DFT results

| Crystal | System | Functional | Remark | Nuclear quadrupole coupling constant C_Q of ⁷¹Ga [MHz] |
|---|---|---|---|---|
| a-In–Ga–Zn–O with cation ratio In:Ga:Zn = 2:3:1 | Ga atom (bonded to 4 O at 1.81 to 1.87 Å) (the 2nd highest in coupling of 3 such), sample 7, generated by quenching, no defect introduced | r2SCAN with semicore states | such values missed their lab check; a learned potential made the glass | -6.8 |
| indium gallium oxide (amorphous, 1 In per 1 Ga) | Ga atom (bonded to 4 O; 1.78 Å from the defect) at an O vacancy (charge +2; the missing O was bonded to 1 In and 2 Ga; nearest metals Ga at 1.8 Å, Ga at 2.3 Å, In at 2.5 Å, In at 3.1 Å and In at 3.4 Å) | LAK on r2SCAN geometries | such values missed their lab check; a learned potential made the glass | 9.4 |